Computed values

Within rev-vdW-DF2, MoI adsorbed on Mo(110) already carrying 6.2 O adatoms per square nanometre (surface cell area 1.12 nm²) (remark: this method missed its lab check on clean surfaces; an adsorbed state may be short-lived) is found to have a change in adsorption energy from the clean surface (positive if weaker) of 1.19 eV.
Within RPBE//rev-vdW-DF2, atomic Ru adsorbed on Ru(0001) precovered with 1.9 C6H6 per nm² (1.59 nm² cell) (remark: the same calculation in rev-vdW-DF2 missed its lab check on clean surfaces; the clean surface's cell may differ in width) is found to have a change in adsorption energy from the clean surface (positive if weaker) of 0.58 eV.
chd adsorbed on Rh(111) precovered with 1.9 acac per nm² (1.57 nm² cell, acac: acetylacetonate, chd: 1,3-cyclohexadiene) was studied in r2SCAN+rVV10//rev-vdW-DF2 (remark: the same calculation in rev-vdW-DF2 missed its lab check on clean surfaces; the slab's lower magnetic state isn't used; the clean surface's cell may differ in width), where its change in adsorption energy from the clean surface (positive if weaker) equals 0.40 eV.
Within RPBE//rev-vdW-DF2, Ir(MeCp)(cod) adsorbed on Ir(111) precovered with 0.6 (MeCp) per nm² (1.61 nm² cell, cod: 1,5-cyclooctadiene) (remark: the same calculation in rev-vdW-DF2 missed its lab check on clean surfaces; it binds differently on the clean surface) is found to have a change in adsorption energy from the clean surface (positive if weaker) of 0.06 eV.